Within DFT (r2SCAN), MgCu<sub>2</sub>I<sub>4</sub> [I-42m, tetragonal] is found to have a hole conductivity effective mass (directional harmonic mean) of 0.866 m_0, a Hill shear modulus of 10.59 GPa, a VRH Young's modulus of 27.37 GPa, an elastic stiffness constant C<sub>11</sub> of 31.48 GPa and an elastic stiffness constant C<sub>12</sub> of 19.05 GPa.
Within PET-OMat-S+D3(BJ) (machine-learned potential), CsGeBiI6 [P312] (remark: doubtful: it relaxed to a cell whose proportions differ from the given one's by over 8%) is found to have an average volume per atom of 48.1 Å³/atom.
Within AM05, TaAu<sub>6</sub>Ni [P4/mmm, tetragonal] (remark: doubtful: it includes the strain energy of another functional's geometry) is found to have an enthalpy of formation of 0.14 eV per atom.
Within PET-OMat-S (machine-learned potential), Ag<sub>3</sub>Cu<sub>3</sub>Pt [Cmcm, orthorhombic] ((100) biaxial strain, ε = +0.5%) is found to have an average volume per atom of 15.0 Å³/atom.
Within hybrid DFT (HSE06), AgPS [Pnma, orthorhombic] (external pressure of 0.5 GPa) is found to have an average volume per atom of 20.8 Å³/atom.
Within hybrid DFT (HSE06), CdZnTe<sub>2</sub> [P-4m2, tetragonal] (uniaxially strained by +3% along [110]) is found to have a threshold energy for strong absorption (10 per micrometer) of 2.969 eV, a spectral reflectance at 589 nm of 24.75 %, a 589 nm refractive index of 2.971, an extinction coefficient κ (λ = 589 nm) of 0.153, a 193 nm refractive index of 1.981 and an extinction coefficient κ (λ = 193 nm) of 1.925.
Within PET-MAD-S 1.6 (machine-learned potential), Y<sub>3</sub>RuGa<sub>3</sub>Ge<sub>2</sub> [P-62m, hexagonal] is found to have a Hill shear modulus of 54.94 GPa, a VRH Young's modulus of 134.8 GPa, an elastic stiffness constant C<sub>11</sub> of 128.8 GPa, an elastic stiffness constant C<sub>12</sub> of 40.46 GPa, an elastic stiffness constant C<sub>13</sub> of 59.29 GPa and an elastic stiffness constant C<sub>33</sub> of 182.1 GPa.
Within DFT (r2SCAN), BaAuZn2Ge [I4mm] is found to have an a of 4.443 Å, a cell parameter along the c axis of 11.13 Å, a ρ of 8.123 g/cm^3 and an average nearest-neighbor distance of 2.781 Å.
Mo<sub>4</sub>Co<sub>4</sub>SiGe<sub>3</sub> [P-43m, cubic] was studied in DFT (PBEsol), where its density of states within about 0.4 eV of the Fermi energy equals 1.190 states/eV per atom, its spin polarization near the Fermi level equals 24.04 % and its highest spin moment of any atom equals 0.681 Bohr magnetons.
Y2Co5As2 [P4/mmm] was studied in PBEsol+DMFT, where its largest paramagnetic-state d-shell local moment at long times equals 0.702 Bohr magnetons, its largest equal-time local magnetic moment of any d shell equals 1.530 Bohr magnetons and its quasiparticle mass renormalization equals 1.859.
ZrSnSi<sub>4</sub>CGe<sub>5</sub> [R3, rhombohedral] was studied in DFT (PBEsol), where its ρ equals 4.946 g/cm^3, its average nearest-neighbor distance equals 2.249 Å, its a equals 5.936 Å, its cell parameter along the c axis equals 23.02 Å and its mean bond length between the Zr site and its 4 nearest neighbours equals 2.687 Å.
Within DFT (PBEsol), BaCaNi<sub>2</sub>Si<sub>2</sub> [P4mm, tetragonal] is found to have a density of states within about 0.2 eV of the Fermi energy of 0.708 states/eV per atom.
Within PET-OMAD-S (machine-learned potential), InAl2N2As [P3m1] is found to have an enthalpy of formation of -0.37 eV per atom.
Zr<sub>2</sub>CoSi<sub>2</sub> [C2/m, monoclinic] was studied in DFT (PBEsol), where its average volume per atom equals 15.6 Å³/atom.
Ca<sub>2</sub>AsI [P3m1, trigonal] (+3.38% shear deformation between [0001] and [1-100]) was studied in PBEsol+D3(BJ)+SOC, where its computed minimum direct band gap equals 1.992 eV.
Within DFT (r2SCAN), Fe<sub>3</sub>Co<sub>3</sub>Pt<sub>2</sub> [Fmmm, orthorhombic] (remark: doubtful: it relaxed to a cell whose proportions differ from the given one's by over 8%) is found to have a computed band gap E<sub>g</sub> of 0.00 eV.